First-principles data

## low-quartz SiO₂ (0001) surface covered with geminal silanols at 9.7 OH groups per nm², etch step (*O)2SiF2 + NH3(g) → (*O)SiF2(NH2) + *OH (NH3 breaking the Si-O back bond), A_cell = 1.44 nm²
r2SCAN+rVV10 results
calculated gap of the thin slab with its surface states (before the step): 6.22 eV
calculated gap of the thin slab with its surface states (at the transition state): 5.60 eV
calculated gap of the thin slab with its surface states (with the products adsorbed): 6.29 eV

## CH₃-functionalized silicon (111) with a single Si-CH₃ bond at each outermost atom, etch step (*Si)3Si(CH3) + H2O(g) + H2O(g) → (*Si)3Si(OH) + CH4(g) + H2O(g) (H2O replacing CH3, with a second H2O as the proton's relay), A_cell = 1.15 nm²
HSE06-D3(BJ)//r2SCAN+rVV10 results
remark: its k-points omit Γ, so the gap may be too wide
calculated gap of the thin slab with its surface states (before the step): 1.81 eV
highest occupied level of the slab (before the step, relative to vacuum): -4.37 eV
lowest unoccupied level of the slab (before the step, relative to vacuum): -2.56 eV
calculated gap of the thin slab with its surface states (at the transition state): 1.78 eV
calculated gap of the thin slab with its surface states (after the step, with any gaseous product gone): 1.80 eV
highest occupied level of the slab (after the step, with any gaseous product gone, relative to vacuum): -4.41 eV

## β-Si₃N₄(0001) with surface group densities of 6.0 nm⁻² for NH₂ and 6.0 nm⁻² for NH, etch step (*N)2HfF2 + HF(g) + H2O(g) → (*N)HfF3 + *NH + H2O(g) (HF breaking the Hf-N back bond, with H2O as the proton's relay; once the site has reacted with 1 HF; Hf in place of the reacting Si atom; the site also has a dative bond to *NH; the site also has a dative bond to *NH2), A_cell = 1.50 nm²
HSE06-D3(BJ)//r2SCAN+rVV10 results
calculated gap of the thin slab with its surface states (before the step): 4.52 eV
highest occupied level of the slab (before the step, relative to vacuum): -5.33 eV
lowest unoccupied level of the slab (before the step, relative to vacuum): -0.81 eV